formula  space group  method  remark  formation energy [eV/atom]
TaTi2N3  P31m  HSE06 hybrid DFT  -  -1.1
Ti2NiAg  Fm-3m  DFT-LDA  -  0.0
GeGaAsTe  P3m1  TM  doubtful: it includes the strain energy of another functional's geometry  -0.1
Ca2MgTeS2  C2/c  DFT (PBEsol)  -  -1.7
IrRe3  Pm-3m  WC  -  -0.1
RbKO6  C2/m  HSE06 hybrid DFT  -  -0.3
La2Ag2SiZn  P3m1  r2SCAN+SOC  doubtful: it includes the strain energy of another functional's geometry  -0.4
HfGeO4  Pmmm  DFT-LDA  -  -2.9